half-Heusler SnPtMg by PBEsol+SOC -> E_f -0.65 eV atom⁻¹